First-principles data

Calculations on Rb3Ce2PuS6 (C2/m) with r2SCAN+rVV10 yield an atomic volume of 29 Å³ per atom.